Computed values

BeHg2Zn2Se5 (space group I-4m2) by HSE06 => theoretical direct band gap 1.397 eV
AlB2N3 (space group Imm2), [010] axis strained uniaxially by -1.5% by r²SCAN (remark: without LO-TO splitting) => highest phonon wavenumber at q = 0 (without LO–TO splitting) 966 cm⁻¹
HfSnO4 (space group P21/c) by HSE06+BSE => real part of the complex refractive index at 589 nm with excitonic effects 2.059
GeO (germanium(II) oxide) (space group P213) by HSE06 => atomic volume 14 Å³/atom
CaRh3Sn2 (space group P6mm) by PET-OMat-S (machine-learned potential) => elastic stiffness constant C44 58.93 GPa, ν_VRH 0.273, longitudinal wave velocity of the polycrystalline aggregate 4.683 km s⁻¹, vt (polycrystal) 2.616 km s⁻¹, Debye temperature ΘD from the average sound velocity 316.8 K
Cd5ZnSSe5 (space group R3), (0001) biaxial strain, ε = +0.5% by HSE12s => theoretical direct band gap 1.861 eV, E(ε) − E(0) 0.398 meV/atom, mean in-plane stress (negative in compression) 0.469 GPa
LaCu2ZnHg (space group F222) by HSE06 => atomic volume 20 Å³/atom
Hf3VC2Si2 (space group P3m1) by r²SCAN => atomic volume 14 Å³/atom
BaNiPF (space group P4/nmm), (001) biaxial strain, ε = +0.8% by HSE06 => theoretical energy band gap 0.0 eV
AlInS2 (space group R-3m) by HSE06 (remark: without LO-TO splitting) => highest phonon wavenumber at q = 0 (without LO–TO splitting) 397 cm⁻¹
chalcopyrite cadmium silicon arsenide, +4.5% [110]/[001] shear strain by PBEsol+D3 => theoretical direct band gap 0.600 eV; vs experiment: unstrained CdSiAs2 (chalcopyrite, I-42d): band gap = 1.55 eV
Hf2ZrAl (space group P4/mmm) by MACE-MPA-0 (machine-learned potential) => atomic volume 21 Å³/atom
Ir4GeSi (space group P4/mmm) by HSE06 (remark: without LO-TO splitting) => highest phonon wavenumber at q = 0 (without LO–TO splitting) 397 cm⁻¹
NaMoTl2F6 (space group Fm-3m), (111) biaxial strain, ε = -1% by r2SCAN+rVV10 => net magnetization 0.3 Bohr magnetons per atom
VRuO4 (space group Cmmm) by mBEEF => atomic volume 10 Å³/atom
AuVO3 (space group R-3) by PBEsol => formation energy -1.4 eV/atom